{"compound": "Hg3AsPCl2", "space_group": "#1", "method": "HSE06+D3", "formation energy referenced to the P-1 phases of Hg3As2Cl2 and Hg3P2Cl2 [meV atom⁻¹]": 4.535}